## orthorhombic Pb4Si4Ge3C5 (Imm2, No. 44)
LDA results
remark: doubtful: it includes the strain energy of another functional's geometry
mixing enthalpy with respect to Amm2 PbSiGe2 and Amm2 PbSiC2: 72.10 meV atom⁻¹